First-principles data

Task: estimate the an optimally tuned hybrid (PBE-based, with a spin-orbit correction) result for Li₃CuV₄O₁₂ in C2, No. 5.
Answer: min. direct gap minus Eg (optimally tuned hybrid DFT) 0.05 eV

Task: estimate the an optimally tuned hybrid (PBE-based, with a spin-orbit correction) result for Zn₃BeSe₄ in I-42m, No. 121.
Answer: min. direct gap minus Eg (optimally tuned hybrid DFT) 0.00 eV

Task: estimate the an optimally tuned hybrid (PBE-based, with a spin-orbit correction) result for stannite-type CuZn₂GaSe₄.
Answer: min. direct gap minus Eg (optimally tuned hybrid DFT) 0.00 eV

Q: What does an optimally tuned hybrid (PBE-based, with a spin-orbit correction) give for Sr₆GaN₅ in P6₃/mcm, No. 193?
A: The min. direct gap minus Eg (optimally tuned hybrid DFT) is 0.00 eV.

Task: estimate the an optimally tuned hybrid (PBE-based, with a spin-orbit correction) result for Ag₂InGaSe₄ in I-4, No. 82.
Answer: min. direct gap minus Eg (optimally tuned hybrid DFT) 0.00 eV

Q: What does an optimally tuned hybrid (PBE-based, with a spin-orbit correction) give for magnesium germanium nitride (MgGeN₂) in I-42d, No. 122?
A: The min. direct gap minus Eg (optimally tuned hybrid DFT) is 0.00 eV.

Task: estimate the an optimally tuned hybrid (PBE-based, with a spin-orbit correction) result for BT4 (BaTi₄O₉) in Pmmn, No. 59.
Answer: min. direct gap minus Eg (optimally tuned hybrid DFT) 0.25 eV

Task: estimate the an optimally tuned hybrid (PBE-based, with a spin-orbit correction) result for HgZn₃Te₄ in I-42m, No. 121.
Answer: min. direct gap minus Eg (optimally tuned hybrid DFT) 0.00 eV

Task: estimate the an optimally tuned hybrid (PBE-based, with a spin-orbit correction) result for cation-ordered wurtzite Zn₃WN₄.
Answer: min. direct gap minus Eg (optimally tuned hybrid DFT) 0.22 eV

Task: estimate the an optimally tuned hybrid (PBE-based) result for CaMg3(CO3)4 in R32.
Answer: min. direct gap minus Eg (optimally tuned hybrid DFT) 0.01 eV, tuned short-range exact-exchange mixing parameter 37.5 % and position variance ⟨r²⟩ − ⟨r⟩² of the tuning Wannier function 1.45 Å²

Task: estimate the an optimally tuned hybrid (PBE-based, with a spin-orbit correction) result for Li2ZnSiTe4 in I-42m.
Answer: min. direct gap minus Eg (optimally tuned hybrid DFT) 0.11 eV

Task: estimate the an optimally tuned hybrid (PBE-based, with a spin-orbit correction) result for magnesium germanium diarsenide (MgGeAs₂) in I-42d, No. 122.
Answer: min. direct gap minus Eg (optimally tuned hybrid DFT) 0.00 eV